Calculated properties

According to r²SCAN, LiMgO (space group P-3m1) has a bulk modulus of 51 GPa. At the r²SCAN level, Y6WO12 (space group R-3) shows a bulk modulus of 156 GPa. According to r2SCAN+rVV10, TlGaO2 (space group C2) has a bulk modulus of 72 GPa. According to r²SCAN, Fe3Sb (space group Pm-3n) has a bulk modulus of 131 GPa.